Computed values

* reaction Si3H8* → SiH3SiH2* + SiH3* on Si-terminated CoSi2(111) precovered with 2.7 Me-amd per nm², 1.49 nm² cell, Me-amd: N,N'-dimethylacetamidinate: rev-vdW-DF2 (remark: the layer has a lower arrangement that the search missed; the barrier may be too high, as the path starts above the reactants' lowest state; the layer rearranges into a higher form than its reference, and a lower one may exist) TS bond distance of the cleaving Si–Si bond 2.64 angstrom, magnitude of the imaginary frequency at the transition state in the rigid-slab approximation 94 cm⁻¹, net atomic Bader charges summed over the adsorbate in the transition state -0.50 e, zero-point energy correction to the forward activation energy -0.06 eV
* the reaction Si3H8* → SiH3SiH2* + SiH3* on Co/Si-terminated CoSi(100) precovered with 3.4 CO per nm², 1.17 nm² cell: rev-vdW-DF2 (remark: the barrier may be too low, as DFT didn't follow the whole path) TS bond distance of the cleaving Si–Si bond 3.44 angstrom, magnitude of the imaginary frequency at the transition state in the rigid-slab approximation 67 cm⁻¹, net atomic Bader charges summed over the adsorbate in the transition state 0.32 e, zero-point energy correction to the forward activation energy 0.02 eV